When Rh(cyclo[C(CHCH3)CHCHCHCH])(cod) adsorbed on Rh(111) (cod: 1,5-cyclooctadiene) is calculated with optB88-vdW//rev-vdW-DF2 (remark: the same calculation in rev-vdW-DF2 missed its lab check; some starts fell apart, so it may be short-lived), the formation energy referenced to solid Rh and gas-phase CH₄ and H₂ is 12.04 eV. When oxygen vacancy in amorphous In–Zn–O (In:Zn = 1:5) (mean over sites, Fermi level at the conduction band minimum, against ½O2) is calculated with DFT (r2SCAN) (remark: a learned potential made the glass; not checked against measurements), the E_f (q = +2) is 2.51 eV. We ran HSE06 (relaxed in HSE06) on a peroxide defect formed by hole self-trapping (charge state +2) in amorphous In-Ga-Zn-O (In:Ga:Zn = 1:2:1) (on atoms within a few Å of an O site at the top of the valence band, originally bonded to Ga at 1.78 Å, Zn at 1.96 Å, In at 2.02 Å, Fermi level at the conduction band minimum, against the perfect film) (remark: a learned potential made the glass; not checked against measurements, and a related check on crystals missed; one site in one model; includes a lasting rearrangement of the glass) and found that its E_f (q = +2) is 3.46 eV. We ran HISS on interstitial H near the interfaces of HfO₂ on an interfacial SiO₂ layer on Si(001) (1.0 Å into the Si from interface 1, the upper (001) face of Si against SiO2, bonded to 2 Si at charge +1, bonded to 1 Si at charge -1, Fermi level at the VBM of Si, against H2 molecules) (remark: one site in one model; probably a metastable form; its depth differs with its charge; not checked against measurements) and found that its E_f (q = -1) is 2.24 eV. When Ir(C₂H₄) adsorbed on the Ir (211) facet is calculated with rev-vdW-DF2 (remark: this method missed its lab check), the formation energy referenced to solid Ir and gas-phase CH₄ and H₂ is 0.81 eV. We ran rev-vdW-DF2 on adsorbed CH₂CHCC on Al/Ir-terminated IrAl(110) (remark: this method missed its lab check) and found that its formation energy (reference species: CH₄(g), H₂(g)) is 5.15 eV. When a C vacancy near the interface of SiO2 on 4H-SiC(1-100) (5.6 Å into the 4H-SiC from interface 1, at a site bonded to 4 Si, Fermi level at the VBM of 4H-SiC, against graphite) is calculated with HISS (remark: one site in one model; not checked against measurements), the E_f (q = +2) is 1.31 eV, the E_f (q = +1) is 3.11 eV, the E_f (q = 0) is 5.15 eV and the E_f (q = -1) is 8.19 eV. We ran hybrid DFT (HSE06) on oxygen vacancy near the a-Al₂O₃/a-In₃GaZn₂O₈ interface (2.0 Å into the amorphous Al2O3 from interface 1, at a site bonded to 2 Al + 1 In, Fermi level at the VBM of amorphous In3GaZn2O8, against O2 molecules) (remark: one site in one model; includes a wider rearrangement of the stack; not converged with the cell's size; not checked against measurements) and found that its E_f (q = +1) is 2.29 eV and its E_f (q = 0) is 4.49 eV. We ran r2SCAN+rVV10//rev-vdW-DF2 on Ru(cyclo[C(CH2CH2)CHCHCHCH])(EtCp) adsorbed on Ru(10-11) (remark: the same calculation in rev-vdW-DF2 missed its lab check; some starts fell apart, so it may be short-lived) and found that its formation energy referenced to solid Ru and gas-phase CH₄ and H₂ is 11.83 eV. We ran r2SCAN+rVV10//rev-vdW-DF2 on atomic H adsorbed on Ni/Si-terminated NiSi(111) precovered with 1.9 acac per nm² (1.54 nm² cell, acac: acetylacetonate) (remark: the same calculation in rev-vdW-DF2 missed its lab check on clean surfaces) and found that its formation energy referenced to gas-phase H₂ is -0.71 eV. We ran RPBE//rev-vdW-DF2 on AlHCl adsorbed on the Al-terminated (110) surface of γ-TiAl (remark: the same calculation in rev-vdW-DF2 missed its lab check; some starts fell apart, so it may be short-lived) and found that its formation energy relative to Al(s) and HCl(g) is -1.67 eV. We ran DD-PBE0 on one absorbed water molecule (undissociated or split into a hydroxyl pair) in an amorphous oxide with cation ratio In:Ga:Zn = 3:1:1 (at a site beside a void where it rests at charge 0 as two hydroxyls, with O bonded to Zn at 2.05 Å, In at 2.10 Å, In at 2.53 Å, and O bonded to In at 2.19 Å, In at 2.22 Å, In at 2.33 Å, Fermi level at the conduction band minimum, against water vapour) (remark: a learned potential made the glass; not checked against measurements, and a related check on crystals missed; without dispersion; one site in one model) and found that its E_f (q = 0) is -0.73 eV. When N on O's site in amorphous In-Ga-Zn oxide (In:Ga:Zn = 4:1:1) (at an O site originally bonded to Ga at 1.98 Å, In at 2.11 Å, In at 2.23 Å, In at 2.43 Å, Fermi level at the conduction band minimum, against ½N2 and ½O2) is calculated with DD-PBE0 (remark: a learned potential made the glass; not checked against measurements, and a related check on crystals missed; a single hole may be bound too weakly; one site in one model), the E_f (q = 0) is 5.13 eV. When adsorbed Ti(HBr)(NH₂) on N/Ti-terminated TiN(100) is calculated with optB88-vdW//rev-vdW-DF2 (remark: the same calculation in rev-vdW-DF2 missed its lab check; some starts fell apart, so it may be short-lived), the formation energy (reference phases: Ti(s), HBr(g), NH₃(g), H₂(g)) is -0.61 eV. We ran rev-vdW-DF2 on atomic H adsorbed on Co(0001) (remark: this method missed its lab check) and found that its formation energy referenced to gas-phase H₂ is -0.55 eV. We ran HISS on H interstitial near the amorphous ZrO₂/amorphous SiO₂ interface (1.3 Å into the amorphous SiO2 from interface 1, bonded to 1 O at charge +1, bonded to 1 Si at charge -1, Fermi level at the VBM of amorphous ZrO2, against H2 molecules) (remark: one site in one model; its depth differs with its charge; not checked against measurements) and found that its E_f (q = -1) is 4.78 eV. We ran optB88-vdW//rev-vdW-DF2 on CH₂NH₂ surface species on a CoSi₂(111) slab with silicon termination (remark: the same calculation in rev-vdW-DF2 missed its lab check) and found that its formation energy relative to CH₄(g), NH₃(g) and H₂(g) is 0.82 eV. When an interstitial O2 molecule in amorphous Ga-Zn oxide (Ga:Zn = 2:1) (at a site beside a void where it rests at charge 0 as a triplet O2 molecule, with O bonded to Zn at 2.34 Å, and O bonded to no metal, Fermi level at the conduction band minimum, against O2 gas) is calculated with HISS (remark: a learned potential made the glass; not checked against measurements, and a related check on crystals missed; without dispersion; one site in one model), the E_f (q = -1) is -0.56 eV and the E_f (q = -2) is -1.49 eV. When a cyclo[CH(SiH₂)CHCHCHCH] adsorbate on tetragonal MoSi₂(112) with Si termination is calculated with optB88-vdW//rev-vdW-DF2 (remark: the same calculation in rev-vdW-DF2 missed its lab check; the surface itself rearranges; some starts fell apart, so it may be short-lived), the formation energy relative to SiH₄(g), CH₄(g) and H₂(g) is 4.08 eV. When H interstitial near the amorphous HfO₂/amorphous SiO₂ interface (0.8 Å into the amorphous SiO2 from interface 1, bonded to 1 O at charge +1, bonded to 1 Hf at charge -1, Fermi level at the VBM of amorphous HfO2, against H2 molecules) is calculated with hybrid DFT (HSE06) (remark: one site in one model; not checked against measurements), the E_f (q = +1) is -3.03 eV. We ran r2SCAN+rVV10//rev-vdW-DF2 on CH2C(CH)N adsorbed on Al-terminated θ-CuAl2(001) (remark: the same calculation in rev-vdW-DF2 missed its lab check; the surface itself rearranges) and found that its formation energy relative to CH₄(g), NH₃(g) and H₂(g) is 3.36 eV. We ran r2SCAN+rVV10//rev-vdW-DF2 on AlCl₄ surface species on an Al₃Ta(110) slab with aluminum termination (remark: the same calculation in rev-vdW-DF2 missed its lab check) and found that its formation energy referenced to solid Al and gas-phase HCl and H₂ is -7.04 eV. We ran HISS on an H interstitial near the interface of pseudomorphic Al₀.₂₅Ga₀.₇₅N with GaN(0001) (0.1 Å into the Al0.25Ga0.75N from interface 2, the N face, (000-1), of GaN against Al0.25Ga0.75N, bonded to 1 Ga + 1 N at charge +1, bonded to 1 Al + 2 Ga at charge -1, Fermi level at the VBM of GaN, against H2 molecules) (remark: one site in one model; not checked against measurements) and found that its E_f (q = +1) is -1.10 eV, its E_f (q = 0) is 3.10 eV and its E_f (q = -1) is 5.36 eV. We ran r2SCAN+rVV10//rev-vdW-DF2 on SiCl₂CH₂CHCH₂ on the Si-terminated PtSi(011) surface (axes b < a < c) (remark: the same calculation in rev-vdW-DF2 missed its lab check) and found that its energy of formation from CH₄(g), SiH₄(g), HCl(g) and H₂(g) is -0.91 eV. We ran HSE06 (relaxed in HSE06) on oxygen interstitial (O_i) in a-In-Ga-Zn-O with In:Ga:Zn = 1:4:1 (at a site where it rests at charge 0 as a peroxide ion, with O bonded to Ga at 1.92 Å, Ga at 1.95 Å, and O bonded to Zn at 2.07 Å, In at 2.25 Å, Fermi level at the conduction band minimum, against ½O2) (remark: a learned potential made the glass; not checked against measurements, and a related check on crystals missed; one site in one model) and found that its E_f (q = 0) is 0.66 eV, its E_f (q = -1) is -0.59 eV and its E_f (q = -2) is -2.16 eV. When cyclo[C(CH₂CH₃)CH₂CH₂CHCH] adsorbate on the Ru/Si-terminated (110) facet of RuSi (CsCl type) is calculated with RPBE//rev-vdW-DF2 (remark: the same calculation in rev-vdW-DF2 missed its lab check), the formation energy (reference species: CH₄(g), H₂(g)) is 7.99 eV. We ran DFT (r2SCAN) on interstitial F in amorphous InGaZnO4 (cooled at 270 K/ps) (mean over sites, Fermi level at the conduction band minimum, against ½F2) (remark: a learned potential made the glass; not checked against measurements) and found that its E_f (q = -1) is -3.35 eV. We ran HSE06 (relaxed in HSE06) on an interstitial O2 molecule in amorphous In-Ga-Zn oxide (In:Ga:Zn = 1:3:6) (at a site beside a void where it rests at charge 0 as a triplet O2 molecule, with O bonded to no metal, and O bonded to no metal, Fermi level at the conduction band minimum, against O2 gas) (remark: a learned potential made the glass; not checked against measurements, and a related check on crystals missed; without dispersion; one site in one model) and found that its E_f (q = 0) is 0.39 eV, its E_f (q = -1) is 0.05 eV and its E_f (q = -2) is -0.68 eV. When SiH2I adsorbed on Mo(110) is calculated with r2SCAN+rVV10//rev-vdW-DF2 (remark: the same calculation in rev-vdW-DF2 missed its lab check; some starts fell apart, so it may be short-lived), the formation energy relative to SiH₄(g), HI(g) and H₂(g) is -3.26 eV. We ran DD-PBE0 on O_i in a-Ga₂O₃ (at a site where it rests at charge 0 as a peroxide ion, with O bonded to Ga at 1.93 Å, Ga at 1.95 Å, and O bonded to Ga at 1.93 Å, Fermi level at the conduction band minimum, against ½O2) (remark: a learned potential made the glass; not checked against measurements, and a related check on crystals missed; one site in one model) and found that its E_f (q = 0) is 1.03 eV and its E_f (q = -2) is -2.50 eV. We ran HISS on chlorine interstitial (Cl_i) in a-In-Ga-Zn-O with In:Ga:Zn = 10:1:1 (at a site where it rests at charge -1 as a chloride ion, with Cl bonded to Ga at 2.30 Å, In at 2.79 Å, In at 2.90 Å, In at 2.93 Å, Fermi level at the conduction band minimum, against ½Cl2) (remark: a learned potential made the glass; not checked against measurements; one site in one model; includes a lasting rearrangement of the glass) and found that its E_f (q = -1) is -0.96 eV. When self-localized holes in the peroxide configuration (q = +2) in an amorphous In-Ga-O network with 2 In to every 1 Ga (on atoms within a few Å of an O site at the top of the valence band, originally bonded to Ga at 1.86 Å, Ga at 1.87 Å, In at 2.15 Å, Fermi level at the conduction band minimum, against the perfect film) is calculated with hybrid DFT (HSE06) (remark: a learned potential made the glass; not checked against measurements, and a related check on crystals missed; one site in one model), the E_f (q = +2) is 2.62 eV.